Task: estimate the GGA-PBEsol result for a (100)-oriented slab of RuRh4Pt4 (≈8-Å-thick layer with the outermost Pt substituted by Ni, indices in the ordered crystal's lattice basis).
Answer: mean distance to the closest neighbouring atom 2.533 Å, geometric thickness (center to center of the outermost atoms) 6.489 Å and distance from a substituent to the closest unsubstituted atom of the slab 2.504 Å

Task: estimate the HSE06 hybrid DFT result for Br substituting for P in chalcopyrite CdGeP2 in I-42d (1 in 16).
Answer: length of lattice vector a 5.766 Å, cell parameter along the c axis 11.09 Å, mean dopant–neighbour distance over the 4 closest atoms 2.815 Å and change in average atomic volume 2.316 %

Task: estimate the PET-OMat-S (machine-learned potential) result for a neutral Ga interstitial in In3GaAs4 in Pmm2 (32-atom cell, from the pure elements).
Answer: formation energy 1.5 eV

Q: What does r2SCAN meta-GGA give for W3PN2 in R32?
A: The volume per atom is 12 Å3/atom.

Task: estimate the DFT-LDA result for a nanosheet of Hf2Zr2S5Te3 in Pm (3 ML).
Answer: theoretical energy band gap 0.0 eV

Task: estimate the HSE12s result for sulfur at the selenium position (site 2 of 2) in Y6Ge2SbSe3 in P-1 (substituted fraction x = 1/12).
Answer: electronic density of states near the Fermi level (within about 0.4 eV) 0.191 states/eV per atom

Q: What does GGA-PBEsol give for a neutral vacancy on the sulfur sublattice in shandite Co3Sn2S2 (28-site supercell)?
A: The average outward relaxation of the first-neighbor shell around the defect is -0.030 Å and the maximum host-atom displacement Δr_max is 0.130 Å.

Q: What does r2SCAN meta-GGA give for Co6BPb2 in Fm-3m?
A: The electronic density of states near the Fermi level (within about 0.4 eV) is 0.683 states/eV per atom, the spin polarization near EF is -54.86 % and the maximum site-projected spin moment is 1.686 Bohr magnetons.

Q: What does GAM give for the (001) surface of V2Au in C2/m (5.9 Å film)?
A: The WF is 4.5 eV.

Task: estimate the PET-OMat-S (machine-learned potential) result for a (110) slab of CrIr5 in Amm2 (d_slab = 3.4 Å).
Answer: surface energy σ 2.8 J/m^2

Task: estimate the HSE06 hybrid DFT result for Tl substituting for Cd in BeCd4Te5 in I-4 (1 in 12).
Answer: theoretical widest DOS gap near the Fermi level EF 0.759 eV, theoretical energy of the lowest unoccupied state relative to the highest occupied state 0.283 eV, cell spin magnetic moment 1 Bohr magnetons and maximum site-projected spin moment 0.175 Bohr magnetons

Q: What does rSCAN give for neutral interstitial aluminum in ScPtAl in Pnma (24-atom supercell, referenced to the pure elements) (remark: doubtful: it includes the strain energy of another functional's geometry)?
A: The formation energy is 2.0 eV.